According to r2SCAN molecular dynamics, one impact of a neutral 25 eV Ar atom on reconstructed β-Si$_{3}$N$_{4}$(0001) surface, free of adsorbates (incident along the normal, aimed at a point 0.1 Å from the highest Si atom, on a line that passes 0.10 Å from Si 0.6 Å below the top and 1.66 Å from N at the top, slab at 0 K, at the moment of the greatest force on the projectile) (remark: one trajectory, not a mean) has a force F exerted on the projectile of 48.1 eV/Å, a distance r from the incident particle to the nearest Si atom of 1.49 Å, a projectile depth d below the host's uppermost atom (d < 0 above it) of -0.74 Å and an E$_{kin}$,proj of 6.48 eV.